Simulation summary

| Compound | Space group | Case | Functional | Remark | Result |
|---|---|---|---|---|---|
| Cu6Hg3As4S12 | R3 | - | r²SCAN | - | arsenic 4p occupation number per atom 2.8; sulfur 3p occupation number per atom 4.7; S 3p-band center vs. VBM (occupied states) -4.24 eV |
| Ca3SbP | Cm | 121Sb Mössbauer spectrum | r2SCAN+rVV10 | - | average isomer shift relative to InSb 1.55 mm/s |
| LaAgAuIn | F-43m | - | r²SCAN | - | density of states at the Fermi energy 0.37 per eV per atom |
| IrNi₃La₂Si₄ | P-4m2, tetragonal | - | r²SCAN | - | bulk modulus 136 GPa |
| TcI₃Cl | C2/m, monoclinic | - | r2SCAN+rVV10 | - | Bader volume averaged over Tc sites 15.3 Å3; Bader volume averaged over I sites 39.1 Å3; Bader volume averaged over Cl sites 29.5 Å3 |
| AlAgTeS | Cc, monoclinic | - | r2SCAN+rVV10 | - | C44 28.0 GPa; C55 24.7 GPa; C66 13.5 GPa; C15 -4.5 GPa; C25 2.6 GPa; C35 -2.4 GPa |
| AuY₂S | Cmcm, orthorhombic | - | r²SCAN | metallic, and in good metals electrons carry most of the heat | K/G 2.38; compressional wave velocity 4.43 km/s; transverse sound velocity 2.30 km/s; average acoustic velocity 2.57 km/s; Debye temperature (Θ_D) 270 K; κ_L,min 0.62 W/(m K) |
| Ga₃Pd₂Sr | P6/mmm, hexagonal | - | r²SCAN | - | Sr-4d N(E_F) per eV per Sr atom 0.57; Pd-4d N(E_F) per eV per Pd atom 0.29; Ga-4s N(E_F) per eV per Ga atom 0.047; Ga-4p N(E_F) per eV per Ga atom 0.50 |
| PtMoTi₃ | Cmcm, orthorhombic | - | r²SCAN | - | Bader volume averaged over Ti sites 11.3 Å3; Bader volume averaged over Mo sites 19.9 Å3; Bader volume averaged over Pt sites 24.0 Å3 |
| Ga₆ZnMg₅ | Immm, orthorhombic | - | r²SCAN | - | E_form -0.09 eV atom⁻¹ |
| Mg₄Sr₃ | I4/mmm, tetragonal | - | r²SCAN | - | L* value 87; a* 2; b* value -2; metric chroma C*_ab 2 |
| K₃HBrCl | P2₁/m, monoclinic | - | HSE | - | theoretical energy gap 4.75 eV |
| AuRbI₃ | C2/m, monoclinic | - | r2SCAN+rVV10 | - | effective mass of electrons 0.24 m₀ |
| AlFrBr₄ | Pnma, orthorhombic | - | r2SCAN+rVV10 | - | average Bader charge of Fr 0.88 e; average Bader charge of Al 2.37 e; average Bader charge of Br -0.81 e |
| Ba₂GeF₈ | C2/m, monoclinic | - | r2SCAN with spin–orbit coupling | - | valence-band spin splitting 0.00 meV; valence-band linear Rashba/Dresselhaus spin-splitting coefficient 0.00 eV Å; spin-splitting energy ΔE (CB) 0.00 meV; CB spin-splitting coefficient α 0.00 eV Å |
| CrSi₄O₁₀ | P-1, triclinic | - | r2SCAN+U shifted to the HSE06 gap | - | static refractive index n(0) 1.56; electronic part of the relative permittivity (ε_el) 2.43; refractive index at 589 nm 1.58; optical birefringence (λ → ∞) 0.042; refractive-index anisotropy at 589 nm 0.048; V_d 35 |
| Ti2PtAuAl2 | P-6m2 | - | r²SCAN | - | EFG V_zz (Ti) -5.64 ×10²¹ V/m²; Ti-site field-gradient asymmetry parameter 0.00; magnitude of e²qQ/h at the Ti site 33.7 MHz; highest NQR transition frequency for Ti 7.21 MHz |
| K₂Np₃O₁₄Se₂ | P-1, triclinic | - | r2SCAN+U | - | average Bader charge of K 0.90 e; average Bader charge of Np 2.91 e; average Bader charge of Se 2.09 e; average Bader charge of O -1.05 e |
| K3NbO(PO4)2 | P21/c | - | r²SCAN | - | electron mass parallel to the a-axis 0.90 m₀ |
| Y₄SbPSe₂ | P2/m, monoclinic | - | r2SCAN+rVV10 | - | interband contribution to ε_2 at 0.5 eV 11; interband contribution to ε_2 at 0.75 eV 4.4; interband contribution to ε_2 at 1 eV 8.2; interband contribution to ε_2 at 1.25 eV 4.0; interband contribution to ε_2 at 1.5 eV 2.7; interband contribution to ε_2 at 2 eV 3.7 |
| Al₂InSb₃ | Cc, monoclinic | - | r2SCAN+rVV10 | - | K/G 1.87; compressional wave velocity 4.38 km/s; transverse sound velocity 2.45 km/s; average acoustic velocity 2.72 km/s; Debye temperature (Θ_D) 259 K; κ_L,min 0.52 W/(m K) |
| CuTiP₂O₈ | P2₁/m, monoclinic | - | r²SCAN | - | modulus of rigidity (G) 37.0 GPa; modulus of elasticity 84.5 GPa; transverse contraction ratio 0.14; crystallographic density D_x 3.55 g/cm^3; K 38.4 GPa; universal elastic anisotropy (A_U) 3.1 |
| NiTeF2 | R-3m | - | r2SCAN+U+rVV10 | - | average Bader charge of Ni 1.48 e; average Bader charge of Te 0.02 e; average Bader charge of F -0.75 e |
| Y2MoC2 | P42/mnm | - | r²SCAN | - | wavelength of the dip in R(λ) 510 nm; R_min at the reflectivity dip 37 % |
| ZnAgHf | P-6m2, hexagonal | - | r²SCAN | - | interband contribution to ε_2 at 0.5 eV 54; interband contribution to ε_2 at 0.75 eV 34; interband contribution to ε_2 at 1 eV 25; interband contribution to ε_2 at 1.25 eV 28; interband contribution to ε_2 at 1.5 eV 27; interband contribution to ε_2 at 2 eV 22 |
| CsKPo2 | P-6m2 | - | r2SCAN+rVV10 | - | volume 50.9 Å³ per atom |
| Cr₂InTlO₈ | C2/m, monoclinic | - | r²SCAN | - | energy offset between the first and second valence bands 0.16 eV |
| Ga₄Ba₃O₉ | P-1, triclinic | - | r²SCAN | - | K/G 2.85; compressional wave velocity 4.67 km/s; transverse sound velocity 2.28 km/s; average acoustic velocity 2.57 km/s; Debye temperature (Θ_D) 298 K; κ_L,min 0.79 W/(m K) |
| Ga₄Au₄La | P4₂/nmc, tetragonal | - | r²SCAN | - | lanthanum 5d occupation number per atom 2.0; band center ε_5d − E_F of occupied La states -2.53 eV; lanthanum 4f occupation number per atom 0.2; band center ε_4f − E_F of occupied La states -1.84 eV; gold 5d occupation number per atom 9.5; band center ε_5d − E_F of occupied Au states -5.24 eV |
| BaGe₄O₉ | P321, trigonal | - | r²SCAN | - | oxygen 2p occupation number per atom 5.1; O 2p-band center vs. VBM (occupied states) -2.20 eV |
| BiSnSr₂N | P4/mmm, tetragonal | - | r2SCAN+rVV10 | - | EFG V_zz (Bi) -64.5 ×10²¹ V/m²; Bi-site field-gradient asymmetry parameter 0.00; magnitude of e²qQ/h at the Bi site 658 MHz; highest NQR transition frequency for Bi 110 MHz; EFG V_zz (N) 7.33 ×10²¹ V/m²; N-site field-gradient asymmetry parameter 0.00 |
| EuTlPS₄ | Pnma, orthorhombic | - | r2SCAN+rVV10 | - | modulus of rigidity (G) 12.0 GPa; modulus of elasticity 31.7 GPa; transverse contraction ratio 0.32; crystallographic density D_x 5.00 g/cm^3; K 28.2 GPa; universal elastic anisotropy (A_U) 3.4 |